Relaxed structures from a DFT study of these cases:
- a C vacancy with added 2 H near the interface of SiO2 on the polar faces of 4H-SiC
- a C vacancy near the interface of SiO2 on the polar faces of 4H-SiC

They can include metastable forms and reference structures, such as a clean host or a free molecule. Learned potentials proposed many of the starting structures, and made any amorphous part.

A periodic cell (C90H10O63Si120), relaxed in HSE06:
283
Lattice="11.0972 0 0 -0.4268 11.089 0 -0.8096 0.6209 25.9901" pbc="T T T"
C 4.059 4.631 0.504
C 4.932 1.63 0.646
C 3.167 7.62 0.627
C 7.963 1.041 0.73
C 0.968 5.296 0.725
C 6.156 6.859 0.7
C 8.273 9.025 0.702
C 10.849 0.106 0.766
C 1.885 2.376 0.758
C 10.012 3.047 0.792
C 7.032 3.887 0.776
C 9.183 6.064 0.806
C 0.179 8.284 0.804
C 5.305 9.811 0.779
C 2.316 10.555 0.757
Si 3.625 2.894 1.229
Si 2.751 5.848 1.17
Si 6.596 2.172 1.346
Si 5.736 5.126 1.291
Si 4.877 8.08 1.329
Si 1.891 8.813 1.34
Si 7.034 10.321 1.269
Si 1.457 0.656 1.377
Si 0.605 3.574 1.385
Si 8.736 4.317 1.389
Si -0.227 6.58 1.438
Si 7.853 7.317 1.35
Si 9.979 9.494 1.379
Si 4.033 11.037 1.355
Si 9.633 1.358 1.497
C 2.751 5.84 3.12
C 6.596 2.148 3.228
C 3.619 2.895 3.152
C 5.728 5.109 3.19
C 7.875 7.316 3.233
C 4.88 8.064 3.209
C 1.9 8.798 3.224
C 7.035 10.307 3.185
C 4.034 11.028 3.231
C 1.465 0.661 3.253
C 9.604 1.381 3.328
C 0.618 3.603 3.259
C 8.736 4.357 3.257
C -0.222 6.568 3.29
C 9.997 9.516 3.259
Si 6.173 0.423 3.845
Si 3.181 1.173 3.837
Si 5.31 3.385 3.828
Si 2.339 4.124 3.809
Si 4.449 6.336 3.821
Si 1.497 7.065 3.848
Si 6.591 8.568 3.833
Si 3.604 9.293 3.845
Si 0.211 1.89 3.915
Si 8.306 2.632 3.873
Si 10.446 4.84 3.887
Si 7.437 5.591 3.852
Si 9.58 7.799 3.889
Si 0.617 10.019 3.876
Si 8.725 10.746 3.897
C 6.17 0.414 5.732
C 3.178 1.165 5.731
C 8.314 2.635 5.744
C 5.313 3.38 5.724
C 2.339 4.126 5.713
C 7.442 5.593 5.744
C 4.457 6.338 5.728
C 1.496 7.063 5.744
C 6.589 8.565 5.735
C 3.602 9.28 5.727
C 0.202 1.893 5.788
C 10.447 4.847 5.764
C 9.584 7.802 5.771
C 0.62 10.021 5.77
C 8.722 10.752 5.778
Si 6.607 2.145 6.326
Si 3.602 2.892 6.343
Si 4.026 10.998 6.328
Si 1.481 0.662 6.393
Si 9.581 1.395 6.38
Si 0.642 3.624 6.374
Si 8.734 4.362 6.364
Si 5.73 5.106 6.36
Si 2.768 5.835 6.384
Si -0.213 6.573 6.369
Si 7.862 7.326 6.363
Si 4.883 8.065 6.37
Si 1.907 8.787 6.381
Si 10.008 9.527 6.398
Si 7.01 10.28 6.394
C 6.616 2.146 8.191
C 3.602 2.878 8.231
C 8.743 4.363 8.24
C 5.729 5.107 8.249
C -0.206 6.578 8.244
C 7.857 7.336 8.24
C 4.012 10.983 8.193
C 1.474 0.663 8.282
C 9.577 1.396 8.255
C 0.654 3.623 8.252
C 2.773 5.822 8.287
C 4.884 8.072 8.271
C 1.907 8.784 8.272
C 10.004 9.534 8.283
C 7.003 10.295 8.292
Si 4.903 1.623 8.688
Si 10.048 3.111 8.847
Si 7.011 3.866 8.829
Si 9.167 6.122 8.824
Si 7.869 0.939 8.911
Si 1.914 2.388 8.919
Si 4.045 4.566 8.928
Si 1.061 5.339 8.911
Si 6.156 6.836 8.894
Si 3.191 7.553 8.918
Si 0.196 8.298 8.9
Si 8.283 9.055 8.906
Si 5.286 9.811 8.923
Si 2.324 10.514 8.898
Si -0.67 11.266 8.905
H 4.942 1.468 10.137
C 10.062 3.108 10.709
C 7.057 3.923 10.681
C 9.178 6.154 10.674
C 7.866 0.967 10.835
C 1.881 2.386 10.823
C 4.064 4.466 10.842
C 1.063 5.335 10.82
C 6.141 6.857 10.792
C 3.194 7.536 10.824
C 0.181 8.295 10.788
C 8.258 9.07 10.8
C 5.236 9.911 10.839
C 2.267 10.49 10.788
C -0.695 11.272 10.797
Si 8.782 4.401 11.105
Si 1.441 0.659 11.406
Si 5.771 5.09 11.396
Si -0.243 6.57 11.397
Si 7.871 7.315 11.388
Si 1.885 8.774 11.419
Si 9.993 9.543 11.394
Si 6.978 10.326 11.448
Si 9.598 1.442 11.46
H 5.352 2.225 11.46
Si 0.614 3.619 11.46
Si 2.79 5.779 11.459
Si 4.874 8.116 11.471
Si 6.815 2.323 11.594
Si 3.56 2.699 11.632
Si 3.836 11.111 11.586
C 8.767 4.34 12.834
C 1.492 0.674 13.272
C 5.836 5.08 13.281
C -0.268 6.541 13.295
C 7.908 7.277 13.281
C 1.886 8.794 13.296
C 10.018 9.561 13.261
C 7.021 10.293 13.334
C 9.605 1.458 13.436
C 0.584 3.626 13.414
C 2.802 5.845 13.361
C 4.922 8.063 13.41
C 6.706 2.204 13.502
C 4.017 10.969 13.486
C 3.593 2.916 13.562
Si 7.663 5.446 13.8
Si 9.605 7.819 13.844
Si 8.418 2.903 13.948
Si 10.227 4.809 13.852
Si 4.567 6.301 13.924
Si 1.439 7.068 13.892
Si 0.621 10.042 13.887
Si 8.737 10.78 13.931
Si 6.185 0.434 14.004
Si 3.168 1.139 14.025
Si 0.243 1.871 13.997
Si 5.377 3.424 14.011
Si 6.668 8.534 13.959
Si 2.258 4.197 14.074
Si 3.559 9.209 14.064
C 8.78 4.449 15.156
H 1.286 7.127 15.34
O 9.543 7.946 15.475
O 0.651 10.204 15.533
O 6.063 0.425 15.617
O 2.93 1.007 15.647
O 5.542 3.663 15.636
O 4.788 6.177 15.557
O 6.994 8.565 15.588
O 8.739 10.513 15.561
O 0.417 1.652 15.659
O 1.958 4.509 15.678
O 3.306 8.912 15.671
Si 8.489 9.002 16.126
Si 1.498 0.529 16.241
H 8.775 4.508 16.24
Si 5.175 4.946 16.546
H 10.394 1.795 17.095
Si 2.377 5.142 17.114
O 2.415 6.755 17.127
Si 3.061 8.243 17.138
Si 6.216 0.751 17.174
O 7.448 1.776 17.337
O 3.861 4.585 17.412
O 6.243 5.319 17.692
O 8.738 8.941 17.695
O 4.885 1.474 17.76
O 4.521 8.188 17.813
O 1.177 11.485 17.841
O 6.056 10.413 17.902
O 10.016 1.576 17.956
O 2.075 9.106 18.087
O 1.488 4.584 18.343
Si 8.601 2.17 18.395
O 8.69 3.791 18.522
O 8.93 6.486 18.725
Si 5.558 9.072 18.663
Si 8.372 7.993 18.945
Si 1.46 10.322 18.958
O 6.764 8.078 19.064
Si 4.543 2.225 19.156
O 2.98 2.605 19.284
Si 5.859 5.053 19.283
O 5.464 3.498 19.431
Si 8.678 5.08 19.502
Si 1.874 3.707 19.662
O 0.055 10.009 19.675
O 8.173 1.465 19.787
H 4.809 5.941 19.773
O 4.832 9.553 20.008
O 0.522 3.003 20.205
O 7.208 5.235 20.16
O 2.491 10.675 20.177
O 4.95 1.167 20.297
O 9.028 8.601 20.274
O 9.779 4.855 20.653
Si 4.041 10.773 20.684
Si 10.075 9.689 20.831
O 2.43 4.655 20.883
Si 8.669 1.169 21.288
Si -0.521 3.602 21.302
O 9.241 10.982 21.324
O 9.532 2.467 21.745
O 1.05 6.7 21.761
O -0.254 9.012 22.086
O 7.344 0.939 22.208
Si 1.65 5.249 22.178
O 4.509 10.687 22.232
O 0.409 4.223 22.495
Si 0.19 7.631 22.766
Si 5.622 11.531 23.069
O 9.969 6.784 23.217
O 2.531 5.506 23.51
O 5.228 1.577 23.843
O 1.142 7.915 24.049
O 8.83 4.457 24.12
O 4.104 3.699 24.228
O 9.76 2.029 24.332
O 5.076 5.99 24.315
O 3.932 8.179 24.277
O 6.673 8.247 24.289
O 2.378 10.111 24.339
O 8.709 10.374 24.347
O 6.165 10.653 24.297
O -0.002 11.245 24.34
O 2.627 1.575 24.37
Si 9.588 5.872 24.485
Si 3.677 5.175 24.609
Si 4.075 2.204 24.753
Si 5.316 7.512 24.825
Si 2.438 8.558 24.77
Si 7.312 9.672 24.839
Si 1.497 11.317 24.907
Si 9.631 11.624 24.896
Si 8.797 3.117 25.06
O 7.449 2.138 25.346
O -0.101 5.665 25.304
O 8.551 6.761 25.365
H 0.992 3.006 25.655
H 6.253 4.498 25.672
H -0.655 8.859 25.7
H 4.467 10.441 25.677

A periodic cell (C90H10O63Si120, charge -1, net moment 1 μB), relaxed in HSE06:
283
Lattice="11.0972 0 0 -0.4268 11.089 0 -0.8096 0.6209 25.9901" pbc="T T T"
C 4.061 4.635 0.504
C 4.936 1.635 0.646
C 3.169 7.625 0.626
C 7.967 1.046 0.731
C 0.97 5.3 0.723
C 6.158 6.863 0.699
C 8.275 9.03 0.702
C 10.852 0.111 0.769
C 1.887 2.381 0.759
C 10.015 3.051 0.792
C 7.035 3.89 0.775
C 9.185 6.068 0.805
C 0.182 8.289 0.804
C 5.308 9.817 0.778
C 2.319 10.56 0.759
Si 3.628 2.898 1.234
Si 2.752 5.853 1.172
Si 6.6 2.175 1.35
Si 5.739 5.13 1.293
Si 4.879 8.085 1.331
Si 1.894 8.818 1.344
Si 7.037 10.325 1.274
Si 1.46 0.661 1.383
Si 0.607 3.578 1.388
Si 8.739 4.32 1.393
Si -0.225 6.584 1.44
Si 7.855 7.321 1.352
Si 9.983 9.499 1.382
Si 4.037 11.042 1.36
Si 9.635 1.363 1.502
C 2.752 5.845 3.114
C 6.599 2.151 3.228
C 3.622 2.899 3.152
C 5.731 5.113 3.186
C 7.878 7.319 3.23
C 4.882 8.069 3.208
C 1.904 8.804 3.224
C 7.039 10.311 3.186
C 4.038 11.033 3.232
C 1.469 0.667 3.256
C 9.607 1.385 3.33
C 0.618 3.607 3.257
C 8.738 4.358 3.258
C -0.22 6.571 3.288
C 10.001 9.52 3.259
Si 3.186 1.177 3.847
Si 5.314 3.388 3.832
Si 2.339 4.13 3.81
Si 4.45 6.339 3.82
Si 6.594 8.571 3.836
Si 6.176 0.427 3.853
Si 0.214 1.894 3.924
Si 8.306 2.634 3.884
Si 10.447 4.843 3.894
Si 7.44 5.595 3.854
Si 1.499 7.072 3.85
Si 9.584 7.804 3.892
Si 3.608 9.3 3.854
Si 0.621 10.026 3.882
Si 8.728 10.75 3.903
C 6.176 0.414 5.735
C 3.187 1.171 5.738
C 5.318 3.382 5.719
C 2.337 4.135 5.703
C 7.446 5.596 5.74
C 4.457 6.339 5.717
C 1.496 7.074 5.739
C 6.593 8.565 5.731
C 3.608 9.288 5.733
C 0.206 1.896 5.792
C 8.31 2.634 5.752
C 10.447 4.849 5.766
C 9.588 7.808 5.768
C 0.626 10.03 5.77
C 8.727 10.754 5.777
Si 6.6 2.141 6.348
Si 3.604 2.908 6.344
Si 1.49 0.67 6.407
Si 9.583 1.396 6.391
Si 0.645 3.629 6.383
Si 8.733 4.361 6.373
Si 5.733 5.108 6.358
Si 2.765 5.844 6.379
Si -0.212 6.578 6.373
Si 7.868 7.327 6.366
Si 4.887 8.06 6.368
Si 1.911 8.796 6.388
Si 10.015 9.533 6.404
Si 7.017 10.279 6.4
Si 4.038 11.006 6.353
C 6.6 2.134 8.211
C 3.6 2.912 8.208
C 8.737 4.357 8.243
C 5.732 5.109 8.233
C -0.206 6.583 8.242
C 7.867 7.335 8.236
C 4.035 10.988 8.223
C 1.493 0.674 8.291
C 9.579 1.393 8.258
C 0.655 3.627 8.255
C 2.764 5.84 8.268
C 4.89 8.056 8.255
C 1.913 8.797 8.272
C 10.018 9.54 8.281
C 7.014 10.284 8.287
Si 4.869 1.648 8.74
Si 6.995 3.856 8.839
Si 9.168 6.114 8.829
Si 7.867 0.929 8.934
Si 1.937 2.408 8.937
Si 10.05 3.107 8.854
Si 4.039 4.605 8.921
Si 1.061 5.346 8.912
Si 6.169 6.824 8.892
Si 3.192 7.561 8.918
Si 0.205 8.303 8.903
Si 8.301 9.052 8.908
Si 5.308 9.774 8.922
Si 2.346 10.523 8.913
Si -0.653 11.274 8.916
H 4.673 1.721 10.206
C 10.073 3.098 10.709
C 7 3.856 10.68
C 9.174 6.124 10.673
C 7.856 0.953 10.834
C 1.976 2.424 10.838
C 4.04 4.638 10.816
C 1.059 5.344 10.815
C 6.181 6.812 10.784
C 3.192 7.566 10.818
C 0.201 8.297 10.788
C 8.303 9.056 10.796
C 5.317 9.72 10.819
C 2.345 10.521 10.8
C -0.646 11.287 10.801
Si 8.743 4.35 11.096
Si 1.514 0.7 11.407
H 5.432 0.973 11.439
Si 9.58 1.435 11.45
Si 5.774 5.078 11.387
Si -0.248 6.562 11.394
Si 7.89 7.302 11.383
Si 1.907 8.798 11.418
Si 10.025 9.554 11.39
Si 7.011 10.295 11.431
Si 0.647 3.614 11.456
Si 2.77 5.836 11.453
Si 4.909 8.026 11.459
Si 6.524 2.231 11.552
Si 3.754 2.906 11.616
Si 4.029 10.885 11.579
C 8.745 4.332 12.82
C 1.495 0.682 13.269
C 5.824 5.072 13.279
C -0.277 6.533 13.292
C 7.908 7.269 13.276
C 1.882 8.794 13.294
C 10.023 9.56 13.26
C 7.02 10.279 13.324
C 9.594 1.452 13.426
C 0.571 3.627 13.407
C 2.785 5.858 13.361
C 4.921 8.041 13.406
C 6.651 2.179 13.484
C 4.017 10.937 13.488
C 3.569 2.956 13.594
Si 10.206 4.794 13.837
Si 7.647 5.434 13.791
Si 9.603 7.815 13.836
Si 8.373 2.882 13.901
Si 4.554 6.287 13.922
Si 1.427 7.071 13.892
Si 6.665 8.522 13.947
Si 0.626 10.049 13.878
Si 8.732 10.777 13.919
Si 6.177 0.42 13.993
Si 3.174 1.153 13.987
Si 0.234 1.874 13.982
Si 5.357 3.413 14.009
Si 2.239 4.203 14.075
Si 3.555 9.194 14.062
C 8.754 4.428 15.137
H 1.268 7.15 15.341
O 9.542 7.943 15.47
O 0.661 10.207 15.528
O 6.073 0.395 15.617
O 2.948 1.007 15.621
O 5.562 3.662 15.64
O 4.763 6.168 15.561
O 6.99 8.555 15.584
O 8.734 10.509 15.554
O 0.42 1.653 15.651
O 1.904 4.542 15.682
O 3.309 8.894 15.675
Si 8.484 8.998 16.11
Si 1.516 0.537 16.215
H 8.748 4.485 16.221
Si 5.162 4.935 16.538
H 10.391 1.776 17.069
Si 2.362 5.142 17.111
Si 3.061 8.237 17.138
Si 6.212 0.743 17.163
O 2.41 6.754 17.154
O 7.442 1.769 17.341
O 3.843 4.566 17.4
O 6.219 5.326 17.696
O 8.729 8.94 17.685
O 4.881 1.472 17.753
O 4.519 8.185 17.825
O 1.194 11.494 17.823
O 10.02 1.586 17.942
O 6.049 10.416 17.919
O 2.079 9.108 18.089
Si 8.602 2.168 18.383
O 1.485 4.585 18.355
O 8.682 3.79 18.522
O 8.925 6.485 18.727
Si 5.555 9.071 18.669
Si 8.37 7.995 18.936
Si 1.466 10.335 18.941
Si 4.542 2.222 19.147
O 6.764 8.081 19.076
O 2.978 2.598 19.294
Si 5.846 5.054 19.28
O 5.456 3.498 19.433
Si 8.667 5.079 19.498
Si 1.874 3.703 19.664
O 0.06 10.03 19.668
O 8.187 1.465 19.782
H 4.798 5.936 19.786
O 4.831 9.546 20.021
O 0.521 3.001 20.212
O 7.198 5.234 20.158
O 2.493 10.685 20.17
O 4.959 1.166 20.288
O 9.039 8.605 20.261
O 9.769 4.852 20.653
Si 4.041 10.775 20.678
Si 10.083 9.694 20.819
O 2.43 4.646 20.892
Si 8.672 1.169 21.283
Si -0.526 3.603 21.301
O 9.244 10.981 21.325
O 9.531 2.466 21.75
O 1.053 6.698 21.761
O -0.247 9.013 22.073
O 7.344 0.94 22.202
Si 1.649 5.247 22.181
O 4.503 10.698 22.231
O 0.401 4.228 22.497
Si 0.194 7.635 22.761
Si 5.621 11.537 23.065
O 9.972 6.791 23.216
O 2.528 5.504 23.515
O 5.233 1.583 23.843
O 1.146 7.922 24.043
O 8.834 4.46 24.118
O 4.108 3.703 24.228
O 9.766 2.034 24.334
O 5.073 5.997 24.313
O 3.933 8.186 24.275
O 6.673 8.253 24.289
O 2.379 10.116 24.339
O 8.71 10.382 24.348
O 6.166 10.656 24.291
O 0.001 11.25 24.342
O 2.632 1.58 24.37
Si 9.591 5.876 24.485
Si 3.677 5.178 24.613
Si 4.08 2.208 24.756
Si 5.317 7.517 24.826
Si 2.439 8.564 24.771
Si 7.314 9.678 24.841
Si 1.5 11.323 24.911
Si 9.634 11.63 24.901
Si 8.802 3.121 25.063
O 7.454 2.14 25.345
O -0.098 5.671 25.302
O 8.551 6.762 25.362
H 0.994 3.01 25.655
H 6.258 4.5 25.671
H -0.651 8.864 25.7
H 4.47 10.448 25.677

A periodic cell (C90H10O63Si120, charge -1, net moment 1 μB), relaxed in HSE06:
283
Lattice="11.0972 0 0 -0.4268 11.089 0 -0.8096 0.6209 25.9901" pbc="T T T"
C 4.066 4.64 0.503
C 4.942 1.64 0.647
C 3.174 7.631 0.626
C 7.972 1.052 0.73
C 0.976 5.306 0.722
C 6.162 6.869 0.7
C 8.28 9.037 0.701
C 10.859 0.118 0.768
C 1.894 2.386 0.76
C 10.022 3.058 0.79
C 7.04 3.897 0.774
C 9.191 6.074 0.802
C 0.189 8.296 0.803
C 5.313 9.823 0.779
C 2.325 10.567 0.76
Si 3.634 2.903 1.237
Si 2.758 5.858 1.173
Si 5.744 5.135 1.294
Si 7.861 7.327 1.35
Si 4.883 8.093 1.333
Si 1.901 8.825 1.347
Si 7.041 10.333 1.275
Si 1.468 0.668 1.385
Si 6.606 2.182 1.352
Si 0.615 3.584 1.388
Si 8.744 4.327 1.39
Si -0.219 6.59 1.437
Si 9.989 9.505 1.381
Si 4.042 11.049 1.364
Si 9.641 1.37 1.5
C 2.758 5.85 3.116
C 6.604 2.157 3.229
C 3.629 2.904 3.155
C 5.735 5.118 3.187
C 7.883 7.326 3.227
C 4.886 8.078 3.21
C 1.913 8.812 3.227
C 7.043 10.319 3.186
C 4.044 11.042 3.235
C 1.478 0.673 3.257
C 9.613 1.392 3.327
C 0.627 3.614 3.257
C 8.744 4.365 3.254
C -0.213 6.578 3.285
C 10.008 9.527 3.257
Si 5.318 3.393 3.838
Si 2.349 4.133 3.817
Si 4.456 6.347 3.82
Si 1.506 7.078 3.849
Si 6.599 8.578 3.834
Si 6.179 0.435 3.859
Si 3.195 1.184 3.857
Si 0.221 1.9 3.92
Si 8.311 2.64 3.882
Si 10.454 4.85 3.889
Si 7.445 5.601 3.85
Si 9.589 7.81 3.887
Si 3.615 9.312 3.864
Si 0.627 10.032 3.881
Si 8.733 10.756 3.899
C 6.18 0.423 5.741
C 3.195 1.179 5.75
C 8.316 2.64 5.747
C 5.323 3.388 5.726
C 2.351 4.134 5.714
C 7.45 5.602 5.735
C 4.461 6.349 5.716
C 1.502 7.081 5.738
C 6.597 8.571 5.727
C 3.616 9.309 5.747
C 0.215 1.902 5.787
C 10.453 4.857 5.759
C 9.592 7.814 5.763
C 0.631 10.036 5.769
C 8.732 10.76 5.773
Si 1.498 0.675 6.405
Si 9.59 1.403 6.378
Si 6.601 2.147 6.36
Si 3.624 2.901 6.38
Si 0.652 3.635 6.374
Si 8.738 4.366 6.363
Si 5.736 5.115 6.353
Si 2.77 5.848 6.376
Si -0.206 6.585 6.365
Si 7.871 7.333 6.358
Si 4.89 8.072 6.366
Si 1.919 8.805 6.387
Si 10.019 9.539 6.397
Si 7.02 10.285 6.395
Si 4.049 11.036 6.394
C 9.593 1.397 8.242
C 6.618 2.145 8.207
C 0.655 3.635 8.244
C 8.745 4.368 8.233
C 5.733 5.117 8.228
C -0.203 6.59 8.236
C 7.868 7.34 8.229
C 1.498 0.677 8.29
C 3.619 2.905 8.251
C 2.766 5.849 8.267
C 4.893 8.067 8.254
C 1.917 8.805 8.271
C 10.02 9.543 8.275
C 7.017 10.288 8.28
C 4.048 11.027 8.271
Si 10.05 3.112 8.837
Si 7.005 3.861 8.817
Si 9.171 6.121 8.816
Si 7.881 0.935 8.902
Si 1.933 2.415 8.919
Si 4.038 4.607 8.908
Si 1.061 5.351 8.901
Si 6.168 6.832 8.881
Si 3.195 7.569 8.909
Si 0.208 8.308 8.894
Si 8.3 9.056 8.896
Si 5.304 9.792 8.921
Si 2.359 10.531 8.917
Si -0.648 11.276 8.902
Si 4.924 1.693 8.969
C 10.053 3.1 10.694
C 6.991 3.852 10.661
C 9.165 6.122 10.661
C 7.889 0.933 10.8
C 1.906 2.43 10.816
C 4.038 4.616 10.809
C 1.051 5.346 10.807
C 6.171 6.814 10.775
C 3.191 7.56 10.814
C 0.191 8.292 10.781
C 8.296 9.05 10.786
C 5.307 9.74 10.817
C 2.327 10.499 10.801
C -0.655 11.28 10.789
Si 8.729 4.352 11.079
Si 1.492 0.685 11.395
Si 9.587 1.43 11.433
Si 6.565 2.164 11.431
Si 0.604 3.624 11.442
Si 5.774 5.074 11.375
Si 2.762 5.835 11.445
Si -0.259 6.561 11.384
Si 7.883 7.3 11.372
Si 1.893 8.786 11.413
Si 10.016 9.548 11.38
Si 7.011 10.291 11.418
H 5.561 0.942 11.517
H 3.995 1.395 11.52
Si 3.611 2.908 11.537
Si 4.903 8.034 11.455
Si 4.008 10.896 11.58
C 8.737 4.336 12.803
C 1.483 0.678 13.257
C 5.817 5.074 13.261
C -0.288 6.529 13.284
C 7.9 7.268 13.268
C 1.873 8.783 13.291
C 10.016 9.558 13.25
C 7.015 10.279 13.311
C 9.584 1.452 13.41
C 6.632 2.181 13.404
C 0.56 3.626 13.398
C 2.778 5.853 13.351
C 4.915 8.038 13.402
C 3.567 2.941 13.517
C 4.004 10.918 13.492
Si 10.191 4.791 13.829
Si 7.638 5.433 13.778
Si 9.595 7.813 13.827
Si 8.352 2.88 13.865
Si 4.551 6.284 13.911
Si 1.415 7.062 13.886
Si 6.659 8.523 13.939
Si 0.619 10.044 13.869
Si 8.725 10.777 13.907
Si 6.167 0.425 13.961
Si 3.164 1.144 13.969
Si 0.222 1.871 13.974
Si 5.35 3.408 13.959
Si 2.236 4.195 14.05
Si 3.546 9.182 14.062
C 8.732 4.417 15.12
H 1.259 7.126 15.336
O 4.765 6.151 15.547
O 9.537 7.943 15.46
O 0.667 10.209 15.518
O 8.732 10.511 15.542
O 6.089 0.432 15.587
O 2.938 1.034 15.604
O 0.41 1.649 15.642
O 5.532 3.633 15.596
O 6.987 8.559 15.575
O 1.943 4.504 15.665
O 3.302 8.881 15.673
Si 8.483 9.001 16.101
Si 1.515 0.541 16.205
H 8.72 4.465 16.205
Si 5.168 4.908 16.511
Si 6.214 0.747 17.142
H 10.387 1.761 17.06
Si 2.378 5.12 17.097
O 2.417 6.732 17.138
Si 3.057 8.221 17.135
O 7.441 1.773 17.34
O 3.859 4.55 17.394
O 4.88 1.467 17.737
O 6.241 5.289 17.657
O 8.739 8.944 17.673
O 4.514 8.176 17.822
O 1.207 11.487 17.811
O 10.019 1.569 17.933
O 6.043 10.408 17.88
O 2.067 9.088 18.081
O 1.493 4.565 18.336
Si 8.607 2.164 18.378
O 8.703 3.786 18.509
Si 5.56 9.067 18.648
O 8.938 6.486 18.712
Si 8.38 7.995 18.922
Si 1.471 10.325 18.931
O 6.771 8.077 19.047
Si 4.548 2.216 19.134
Si 5.859 5.041 19.246
O 2.986 2.592 19.29
O 5.468 3.488 19.417
Si 8.681 5.078 19.482
Si 1.879 3.697 19.656
H 4.812 5.933 19.735
O 0.065 10.034 19.662
O 8.191 1.466 19.779
O 4.854 9.548 20.007
O 7.206 5.232 20.129
O 0.525 2.999 20.204
O 9.042 8.607 20.248
O 2.508 10.671 20.152
O 4.968 1.16 20.274
O 9.775 4.852 20.643
Si 4.054 10.77 20.666
Si 10.086 9.694 20.812
O 2.433 4.648 20.878
Si 8.676 1.169 21.28
Si -0.52 3.603 21.294
O 9.246 10.98 21.32
O 9.537 2.466 21.743
O 1.061 6.699 21.756
O -0.242 9.011 22.064
O 7.347 0.943 22.197
Si 1.656 5.247 22.173
O 4.511 10.696 22.22
O 0.409 4.228 22.487
Si 0.202 7.636 22.757
Si 5.624 11.537 23.06
O 9.981 6.791 23.212
O 2.537 5.5 23.506
O 5.232 1.581 23.837
O 1.155 7.926 24.037
O 8.841 4.465 24.116
O 4.121 3.707 24.229
O 9.769 2.039 24.331
O 5.077 6.004 24.311
O 3.939 8.193 24.274
O 6.679 8.257 24.29
O 2.383 10.123 24.338
O 8.715 10.388 24.347
O 6.171 10.659 24.287
O 0.006 11.256 24.341
O 2.636 1.587 24.37
Si 9.599 5.881 24.484
Si 3.684 5.181 24.611
Si 4.086 2.212 24.757
Si 5.321 7.523 24.828
Si 2.445 8.57 24.771
Si 7.319 9.684 24.841
Si 1.505 11.33 24.912
Si 9.64 11.636 24.901
Si 8.807 3.127 25.062
O 7.457 2.148 25.343
O -0.09 5.677 25.3
O 8.56 6.769 25.359
H 1.002 3.015 25.656
H 6.261 4.505 25.671
H -0.641 8.873 25.7
H 4.474 10.455 25.678
